Simulation summary

Formula, Case, experiment, Theory, Remark, Result
polar orthorhombic Hf₀.₅Zr₀.₅O₂ (space group 29) with cation-site Y at 6.25% and compensating O vacancies on 1.56% of the O sublattice, "film orientation (001), -1% biaxial strain, single quasi-random Hf₁₅Zr₁₅Y₂O₆₃ supercell, lowest unconstrained path located for switching 32 formula units", -, HSE06 on r2SCAN+rVV10 geometries, -, calculated band gap (at the transition state) 5.2 eV
SiHI₃* → SiHI₂* + I* on the Si-terminated (10-11) surface of hexagonal MoSi₂, -, -, harmonic transition-state theory on optB88-vdW//rev-vdW-DF2, the same calculation in rev-vdW-DF2 missed its lab check on barriers; the saddle is mainly another motion than the bond's breaking; further bonds break past the saddle, log10 of the forward rate constant in s⁻¹ (200 °C) 11.4; log10 of the forward rate constant in s⁻¹ (300 °C) 11.7; log10 of the forward rate constant in s⁻¹ (400 °C) 11.9; log10 of the reaction probability per collision from the gas (300 °C) 0.0
aqueous Ge-Si scission with F⁻ as the etching species (GeH(SiH₃)₂-SiH₃ cluster for SiGe), "direct mechanism with no adduct intermediate, 3 additional explicit waters, etchant concentration 1 mol/L", -, ωB97M-V/C-PCM//B3LYP-D4, this method missed its lab check; the change with temperature is unreliable; ωB97M-V's barriers for Ge and SiGe are far above those from measured etch rates, "log10 of the Eyring rate per bond in s⁻¹ (80 °C, 1 mol/L of etchant) -14.5"
amorphous In-Ga-Zn oxide (In:Ga:Zn = 3:1:1), "In atom (bonded to 6 O at 2.10 to 2.35 Å), defect-free, quenched sample 2", -, HSE06 on r2SCAN geometries, "such values missed their lab check, which had only other elements; a learned potential made the glass", quadrupole coupling C_Q of ¹¹⁵In -280 MHz
β-Ga₂O₃, "antimony replacing gallium, octahedral Ga site, neutral charge state, defect concentration 1 × 10²⁰ cm⁻³", -, r2SCAN + T-matrix and Boltzmann transport, this method missed its lab check; the longest shear waves are probably too slow, mean phonon-defect scattering rate from the force-constant change alone (1 THz) 1.1 ns⁻¹
Si-I, "iridium in an interstitial position, lowest-energy configuration for each charge state", "Si (Fd-3m): defect level below the conduction band 0.16 eV (for Ir, donor, interstitial, tentative assignment)", DD-r2SCAN, the spin is unsure, transition level above valence band (+1/0) 0.24 eV; pressure coefficient of the transition level's height above the valence band (+1/0) -11 meV/GPa; pressure coefficient of the transition level's depth below the conduction band (+1/0) -6 meV/GPa
"substrate-free HfO₂ film with a thickness of 8 cation layers, cut parallel to the (111) plane of the polar Pca21 crystal", "in-plane variable-cell relaxation, area A taken as cut, bare surfaces, polar axis ∥ [001]", -, r2SCAN+rVV10, not checked against measurements, mean cation Bader charge in cation layer 1 (counted from the polarization's positive face) 2.63 e; mean cation Bader charge in cation layer 2 (counted from the polarization's positive face) 2.66 e; mean cation Bader charge in cation layer 3 (counted from the polarization's positive face) 2.66 e; mean cation Bader charge in cation layer 4 (counted from the polarization's positive face) 2.66 e; mean cation Bader charge in cation layer 5 (counted from the polarization's positive face) 2.66 e; mean cation Bader charge in cation layer 6 (counted from the polarization's positive face) 2.66 e
F on O's site in amorphous InGaZnO4 of low density (4.75 g/cm³), "at an O site originally bonded to Zn at 2.06 Å, In at 2.07 Å, In at 2.09 Å", -, r2SCAN, a learned potential made the glass; not checked against measurements; one site in one model, "reaction energy of filling the O vacancy (negative if favourable) (from ½F2, charge 0 when empty and +1 when filled, Fermi level at the conduction band minimum) -3.63 eV; reaction energy of filling the O vacancy (negative if favourable) (from ½F2, charge +2 when empty and +1 when filled, Fermi level at the conduction band minimum) -4.26 eV"